DFT results

Compound	Symmetry	System	Theory	Remark	Result
α-cristobalite SiO2(101) with 4.9 single silanols per nm²	-	C atom (in CH4AlO; bonded to 3 H and Al) of the adsorbed product of the step O-AlMe2* + H2O → O-AlMe(OH)* + CH4 (earlier: AlMe3 monomer binds at O-H and loses Me as CH4), coverage 0.61 per nm²	r2SCAN+rVV10	the product may have lower forms	C–H bond length 1.09 angstrom; C–Al bond length 1.94 angstrom; perpendicular height above the outermost heavy atom of the adsorbate-free substrate 2.3 angstrom
amorphous InGaZnO4 of low density (5.53 g/cm³)	-	Ga atom (bonded to 5 O; 3.36 Å from the defect) at interstitial H (charge -1; as H on metal; nearest metals Zn at 1.6 Å, Zn at 2.0 Å, Zn at 2.6 Å, Ga at 3.1 Å and Ga at 3.2 Å)	LAK on r2SCAN geometries	such values missed their lab check; a learned potential made the glass; usually not the lowest form at this charge	gallium-71 quadrupolar coupling C_Q 21.0 MHz
gas-phase dissociative ionization e⁻ + AsH2Et → AsH2 + C2H5⁺ + 2 e⁻	-	-	B2GP-PLYP-D3(BJ)//ωB97X-D3(BJ)	not checked against measurements	Eth (thermochemical, 0 K) 10.60 eV
gaseous WCl3(OH)	-	name: trichloro(hydroxo)tungsten	ωB97X-D3(BJ)	-	maximum Hirshfeld net spin (α − β) at any one chlorine centre 0.17; Hirshfeld spin on the coordinated OH group 0.09
Al in place of Zr at the 180° domain wall on (010) in polar orthorhombic (Pca21) ZrO2	-	with the tetragonal pattern kept and the polar layers in register, charge -1, defect at (0, 0, 0) of the non-polar parent's cell, one defect per 54 Å² of wall, wall moving with oxygen staying in its cation tetrahedron	PBEsol on r2SCAN+rVV10 geometries	not checked against measurements; the wall slides freely from some places; uncorrected for its images' field, which can attract the wall	migration barrier for the domain-wall step through the defect, easier direction 0.116 eV; ΔE‡ of the domain-wall step through the defect, harder direction 0.241 eV; ΔE_barrier for the DW to pass the defect, overall, easier direction 0.478 eV; overall activation energy for the domain wall to cross the defect, harder direction 0.479 eV
gas-phase dissociative ionization e⁻ + Ir(C5Me5)(CO)2 → Ir(C5Me5)(CO) + CO⁺ + 2 e⁻	-	-	PBE0-D3(BJ)//ωB97X-D3(BJ)	not checked against measurements; a ground state's spin is unsure	Eth (thermochemical, 0 K) 17.00 eV
AlCl₃-adsorbed slab of hydroxylated tetragonal SrTiO₃(001), SrO-ended, with 3.3/nm² OH bridging pairs of Sr and 3.3/nm² lattice OH	-	adsorbed without dissociation, 0.83/nm²	ωB97M-V//r2SCAN+rVV10	not checked against measurements; the real surface's reconstruction is left out; the surface is metastable, as it has a lower form	adsorption energy using one-half the total energy of free Al₂Cl₆ as the zero -3.70 eV
Cu₄MgSn	F4̄3m, no. 216	r2SCAN-optimized geometry	LAK + Boltzmann transport with a constant relaxation time	the same calculation in r2SCAN missed its lab check on Hall coefficients for a constant mean free path; the mean Hall coefficient's sign depends on the scattering that is assumed	ordinary RH at 295 K (low-field limit, negative if electron-like) -2.71 ×10⁻¹⁰ m³/C